r2SCAN+U run on CoF6K2Zn in P4/mmm finished: volume = 13.3 Å³ per atom